compound	symmetry	theory	bulk modulus K [GPa]
MgSnBi2 intermetallic	I-42d	PET-OMAD-S (machine-learned potential)	34